CaAlSiH (P3m1), at 300 K
functional: r2SCAN meta-GGA
frequency below which heat is carried (50%): 106 cm-1
frequency below which heat is carried (90%): 202 cm-1

KI (Fm-3m), p-type conduction
functional: r²SCAN+SOC
highest power factor over relaxation time (300 K): 8.8 ×10¹⁰ W/(m K² s)
highest power factor over relaxation time (600 K): 22 ×10¹⁰ W/(m K² s)
highest power factor over relaxation time (900 K): 34 ×10¹⁰ W/(m K² s)

valentinite (Sb2O3), CB electrons
functional: HSE06+SOC
Seebeck coefficient at 900 K (doping 1e+18 per cm³): -620 μV/K
Seebeck coefficient at 900 K (doping 1e+19 per cm³): -422 μV/K
Seebeck coefficient at 900 K (doping 1e+20 per cm³): -234 μV/K
Seebeck coefficient at 900 K (doping 1e+21 per cm³): -94 μV/K

KAsOF4 (P2_1/c), p-type conduction
functional: HSE06+SOC
remark: The holes are so heavy that they may hop rather than move in bands, which the calculation assumes
highest power factor over relaxation time (300 K): 4.4 ×10¹⁰ W/(m K² s)
highest power factor over relaxation time (600 K): 5.0 ×10¹⁰ W/(m K² s)
highest power factor over relaxation time (900 K): 5.7 ×10¹⁰ W/(m K² s)

sulvanite-type Cu3NbTe4, CB electrons
functional: r²SCAN+SOC
remark: The undoped crystal's own electrons and holes change the coefficient by 10 μV/K or more up to 10¹⁸ per cm³ at 900 K, and the second set's often at heavier doping and lower temperature too. Those values hang on the gap, and on giving electrons and holes the same relaxation time. r2SCAN usually makes a gap too narrow. HSE06 gives these bands a gap of 1.41 eV
Seebeck coefficient at 300 K (doping 1e+18 per cm³): -602 μV/K
Seebeck coefficient at 300 K (doping 1e+19 per cm³): -404 μV/K
Seebeck coefficient at 300 K (doping 1e+20 per cm³): -214 μV/K
Seebeck coefficient at 300 K (doping 1e+21 per cm³): -69 μV/K

Sr3Ag2In4 (C2/m)
functional: r2SCAN meta-GGA
superconducting temperature at other mu star (0.10): 0.13 K
superconducting temperature at other mu star (0.16): 0.00 K

ScInS2 (R3m)
functional: r²SCAN+SOC
remark: The undoped crystal's own electrons and holes change the coefficient by 10 μV/K or more up to 10¹⁸ per cm³ at 600 K and up to 10¹⁹ at 900 K, and the second set's often at heavier doping and lower temperature too. Those values hang on the gap, and on giving electrons and holes the same relaxation time. r2SCAN usually makes a gap too narrow. HSE06 gives these bands a gap of 0.88 eV
undoped conductivity over relaxation time (a, 300 K): 9.1e-05 ×10¹⁸ per Ω m s
undoped conductivity over relaxation time (a, 600 K): 0.035 ×10¹⁸ per Ω m s
undoped conductivity over relaxation time (a, 900 K): 0.34 ×10¹⁸ per Ω m s
undoped conductivity over relaxation time (c, 300 K): 0.00022 ×10¹⁸ per Ω m s
undoped conductivity over relaxation time (c, 600 K): 0.082 ×10¹⁸ per Ω m s
undoped conductivity over relaxation time (c, 900 K): 0.74 ×10¹⁸ per Ω m s

Ti(AsO4)F (C2/c), p-type conduction
functional: HSE06+SOC
Seebeck coefficient at 600 K (doping 1e+18 per cm³): 744 μV/K
Seebeck coefficient at 600 K (doping 1e+19 per cm³): 546 μV/K
Seebeck coefficient at 600 K (doping 1e+20 per cm³): 350 μV/K
Seebeck coefficient at 600 K (doping 1e+21 per cm³): 171 μV/K

NH4Al(BH4)4 (Fddd)
functional: r²SCAN+rVV10 and r²SCAN
strongest infrared line: 3321 cm-1
strongest infrared line's intensity: 1511 km/mol
total infrared intensity: 10559 km/mol
highest polar longitudinal frequency: 3344 cm-1

BaLaAgSe3 (Cmcm)
functional: r²SCAN+SOC
undoped Seebeck coefficient (900 K): -276 μV/K

Ge3Te2Se (C2/m)
functional: r²SCAN+SOC
remark: The undoped crystal's own electrons and holes change the coefficient by 10 μV/K or more up to 10¹⁸ per cm³ at 300 K, up to 10¹⁹ at 600 K and up to 10²⁰ at 900 K, and the second set's often at heavier doping and lower temperature too. Those values hang on the gap, and on giving electrons and holes the same relaxation time. r2SCAN usually makes a gap too narrow. HSE06 gives these bands a gap of 0.31 eV
undoped conductivity over relaxation time (300 K): 0.42 ×10¹⁸ per Ω m s
undoped conductivity over relaxation time (600 K): 3.0 ×10¹⁸ per Ω m s
undoped conductivity over relaxation time (900 K): 9.1 ×10¹⁸ per Ω m s

K3BS3 (P21/c)
functional: HSE06 hybrid DFT
electronic permittivity: 3.21
refractive index: 1.79
birefringence: 0.089
reflectance below the gap: 0.080
electronic polarisability: 17.9 Å³ per formula unit

V2C (Pbcn), at 300 K
functional: r2SCAN meta-GGA
remark: metallic, and in good metals electrons carry most of the heat; the lattice part leaves out scattering by electrons, so may be too high
electronic thermal conductivity by Wiedemann Franz at 300 K: 15 W/(m K)
lattice thermal conductivity (a): 52 W/(m K)
lattice thermal conductivity (b): 46 W/(m K)
lattice thermal conductivity (c): 58 W/(m K)

BaS3 (P2_12_12), p-type conduction
functional: HSE06+SOC
Seebeck coefficient at 900 K (doping 1e+18 per cm³): 764 μV/K
Seebeck coefficient at 900 K (doping 1e+19 per cm³): 565 μV/K
Seebeck coefficient at 900 K (doping 1e+20 per cm³): 367 μV/K
Seebeck coefficient at 900 K (doping 1e+21 per cm³): 169 μV/K

C54 TiSi2
functional: r2SCAN meta-GGA
mean on site force constant (Ti): 241 N/m
mean on site force constant (Si): 140 N/m

Cu2Ga2TeS3 (C2)
functional: HSE06+SOC
undoped Seebeck coefficient with scattering by density of states (900 K): -963 μV/K

MgGa2SiAs4 (I-42m), CB electrons
functional: r²SCAN+SOC
Seebeck coefficient at 900 K (doping 1e+18 per cm³): -500 μV/K
Seebeck coefficient at 900 K (doping 1e+19 per cm³): -308 μV/K
Seebeck coefficient at 900 K (doping 1e+20 per cm³): -145 μV/K

Ag2CdSnSe4 (I-42m)
functional: r²SCAN+SOC
remark: The undoped crystal's own electrons and holes change the coefficient by 10 μV/K or more up to 10¹⁸ per cm³ at 300 K, up to 10¹⁹ at 600 K and up to 10²⁰ at 900 K, and the second set's often at heavier doping and lower temperature too. Those values, of which some even have their sign reversed, hang on the gap, and on giving electrons and holes the same relaxation time. r2SCAN usually makes a gap too narrow. HSE06 gives these bands a gap of 0.65 eV
undoped conductivity over relaxation time (a, 300 K): 0.089 ×10¹⁸ per Ω m s
undoped conductivity over relaxation time (a, 600 K): 0.73 ×10¹⁸ per Ω m s
undoped conductivity over relaxation time (a, 900 K): 1.9 ×10¹⁸ per Ω m s
undoped conductivity over relaxation time (c, 300 K): 0.058 ×10¹⁸ per Ω m s
undoped conductivity over relaxation time (c, 600 K): 0.55 ×10¹⁸ per Ω m s
undoped conductivity over relaxation time (c, 900 K): 1.5 ×10¹⁸ per Ω m s

CaP2 (P2_1/c), p-type conduction
functional: HSE06+SOC
Seebeck coefficient at 900 K (doping 1e+18 per cm³): 625 μV/K
Seebeck coefficient at 900 K (doping 1e+19 per cm³): 428 μV/K
Seebeck coefficient at 900 K (doping 1e+20 per cm³): 239 μV/K
Seebeck coefficient at 900 K (doping 1e+21 per cm³): 99 μV/K

LiBaP (P6_3/mmc)
functional: r²SCAN+SOC
undoped Seebeck coefficient (900 K): -214 μV/K

Ba3V4O13 (C2/c)
functional: r2SCAN meta-GGA
rms displacement at 298 K (O, a): 0.150 Å
rms displacement at 298 K (O, b): 0.140 Å
rms displacement at 298 K (O, c): 0.151 Å

AgSbF6 (Fm-3m)
functional: r2SCAN meta-GGA
remark: has imaginary modes; without LO-TO splitting
highest zone-center phonon frequency: 626 cm-1

BaBOF3 (P2_1/c), CB electrons
functional: HSE06+SOC
Seebeck coefficient at 300 K (doping 1e+18 per cm³): -410 μV/K
Seebeck coefficient at 300 K (doping 1e+19 per cm³): -218 μV/K
Seebeck coefficient at 300 K (doping 1e+20 per cm³): -74 μV/K
Seebeck coefficient at 300 K (doping 1e+21 per cm³): -35 μV/K

AuAl5Te8 (P-42m)
functional: r²SCAN and r²SCAN+rVV10
electronic permittivity: 8.04
ionic permittivity: 2.44
refractive index: 2.84
birefringence: 0.061
reflectance below the gap: 0.229
electronic polarisability: 72.0 Å³ per formula unit

Rb3TaO4 (Pnma)
functional: r2SCAN meta-GGA
rms displacement along one axis at 0 K (Rb): 0.053 Å
rms displacement along one axis at 0 K (Ta): 0.036 Å
rms displacement along one axis at 0 K (O): 0.074 Å

MnFe3O5 (Cmcm)
functional: r²SCAN+U
remark: without LO-TO splitting
highest zone-center phonon frequency: 634 cm-1

ZnS (P3m1)
functional: r2SCAN meta-GGA
highest mode slope: 5.0 cm-1/GPa
highest mode Gruneisen parameter: 1.14
least Gruneisen parameter of modes from 50 cm-1: -1.1
bulk modulus: 78 GPa
observed: ZnS (sphalerite, F-43m): bulk modulus = 77.1 GPa (298 K, adiabatic, from single-crystal constants)

Mg2ZnS3 (Cc)
functional: r2SCAN meta-GGA
remark: without LO-TO splitting
highest zone-center phonon frequency: 356 cm-1

LiTaO2 (P6_3/mmc), p-type conduction
functional: r²SCAN+SOC
Seebeck coefficient at 300 K (doping 1e+18 per cm³): 456 μV/K
Seebeck coefficient at 300 K (doping 1e+19 per cm³): 262 μV/K
Seebeck coefficient at 300 K (doping 1e+20 per cm³): 102 μV/K
Seebeck coefficient at 300 K (doping 1e+21 per cm³): 33 μV/K

BaLaGaS4 (P21/m), holes
functional: r²SCAN+SOC
highest power factor over relaxation time (300 K): 9.9 ×10¹⁰ W/(m K² s)
highest power factor over relaxation time (600 K): 21 ×10¹⁰ W/(m K² s)
highest power factor over relaxation time (900 K): 30 ×10¹⁰ W/(m K² s)

SrZr(BO3)2 (R-3), p-type conduction
functional: r²SCAN+SOC
Seebeck coefficient at 900 K (doping 1e+18 per cm³): 830 μV/K
Seebeck coefficient at 900 K (doping 1e+19 per cm³): 632 μV/K
Seebeck coefficient at 900 K (doping 1e+20 per cm³): 433 μV/K
Seebeck coefficient at 900 K (doping 1e+21 per cm³): 236 μV/K

RbAsO2 (Pbcm)
functional: r2SCAN meta-GGA
remark: without LO-TO splitting
highest zone-center phonon frequency: 845 cm-1